Simulation summary

Calculations on In6GaPAs6 (R3m) with r²SCAN yield a volume of 27.3 Å³/atom.
With LDA, we obtain for litharge (lead(II) oxide) (under uniaxial strain of -0.8% in the [100] direction) (remark: without LO-TO splitting) a highest zone-center phonon frequency of 445 cm-1.
Calculations on BaCu2TiS3Se (P1) with PBEsol yield a transverse speed of sound in a polycrystal of 2.172 km/s and an elastic Debye temperature of 255.9 K.
With SCAN, we obtain for Ag2LiRbTe2 (No. 164) a calculated smallest direct gap of 0.881 eV.